At the DD-PBE0 on HSE06 geometries level, Mg on Al's site next to a vacancy of Al in wurtzite AlN [P63mc] (charge -1, spin 3/2, about Cs symmetry, nucleus: Al with 4 N at 1.83 to 1.90 Å, 3.88 Å from the atom with the most spin, mean of 2 alike) shows a quadrupole coupling constant CQ(²⁷Al) of -6.64 MHz and a net unpaired spin inside the atomic Voronoi polyhedron of 0.003 electrons.